Computed values

Compound; Case; Method; Remark; Rice-Wang change in the work of separation per solute atom (negative if embrittling) (solute left where the cleavage finds it) [eV]
F at the W Σ3 (111) symmetric tilt GB with [1-10] tilt axis (bcc); one solute atom per 0.70 nm²; RPBE; only its sign in r2SCAN was checked against measurements; -3.63